Computed values

With r2SCAN meta-GGA, we obtain for B substituting for P (next to 2 Co, 1 Fe and 1 P) in monoclinic CoFeP₄ (P2/m) (1 in 16) a unit-cell edge length a of 4.900 angstrom, a lattice constant b of 2.717 angstrom, a lattice constant c of 5.590 angstrom, an average bond length at the dopant site (4 nearest neighbors) of 2.182 angstrom and a volume change per atom of -3.219 %.
With DFT (PBEsol), we obtain for a (100) slab of orthorhombic ordered AlAs₀.₂Sb₀.₈ (Imm2) (8.6 Å film) an electron affinity of 4.3 eV.
Calculations on hexagonal VTiC₂ (P6₃/mmc) with HSE06 hybrid DFT (remark: doubtful: it includes the strain energy of another functional's geometry) yield a formation energy of -0.7 eV/atom.
Calculations on tetragonal In₄MgSr₅ (P4/mmm) with DFT (PBEsol) yield a formation energy of -0.4 eV/atom.
With r2SCAN meta-GGA, we obtain for a (100) slab of monoclinic CsAsF₄ (C2) (11.4 Å film) a γ_surf of 0.1 J/m2.
Calculations on the (11-20) surface of TiMo2SiC4 (P3m1) (8.3 Å film) with DFT-LDA (remark: doubtful: it includes the strain energy of another functional's geometry) yield a γ_surf of 2.1 J/m2.
Calculations on rhombohedral Mo₅Ta₂ (R3̄m) with DFT (PBEsol) (remark: without LO-TO splitting) yield a highest-frequency Γ mode without LO–TO splitting of 244 cm-1.
With r2SCAN meta-GGA, we obtain for Be substituting for Au in delta-AuSn (P63/mmc) (1 in 16) a ΔE_sub of 0.9 eV.